Computed values

180-degree domain wall lying in (110) in ferroelectric Pca21 Hf₀.₇₅Zr₀.₂₅O₂, a twin that exchanges a and b, by the operation (b,-a,-c), cations ordered with one Zr in each 12-atom cell by LDA on r²SCAN+rVV10 geometries (remark: not checked against measurements; the cell's two walls differ) -> wall energy 557.5 mJ/m², barrier to translate the whole wall by one step with each O remaining in its original cation tetrahedron 93.5 mJ/m²
180-degree domain wall lying in (010) in ferroelectric Pca21 Hf₀.₇₅₀Ti₀.₂₅₀O₂, Pbca-type wall with reversal of the tetragonal pattern, polar layer facing polar layer, one random supercell of 168 sites by HSE06 on r²SCAN+rVV10 geometries (remark: not checked against measurements) -> wall energy 23 mJ/m²